DFT results

With r2SCAN+D3(BJ), we obtain for As8Se3 in R-3m a length of lattice vector a of 3.745 Å and a c of 61.06 Å.
With DFT (r2SCAN), we obtain for a Pd dopant on an Au site (Pd_Au) in Al₂AuZr in No. 123 (1 in 8) a length of lattice vector a of 4.169 Å, a c of 3.985 Å, a ⟨d⟩ from the doped site to its 12 NNs of 2.874 Å and a ΔV_atom/V_atom of -0.387 %.
Calculations on a Pb dopant on a Ga site (Pb_Ga) in ordered In₀.₅Ga₀.₅As₀.₅Sb₀.₅ in No. 115 (12.5% Pb) with DFT (r2SCAN) yield a length of lattice vector a of 4.368 Å, a c of 12.34 Å, a ⟨d⟩ from the doped site to its 4 NNs of 2.847 Å and a ΔV_atom/V_atom of 2.452 %.
Calculations on MnK₃H₅ in No. 140 with DFT (r2SCAN) (remark: not the ground state) yield a length of lattice vector a of 7.533 Å and a c of 11.61 Å.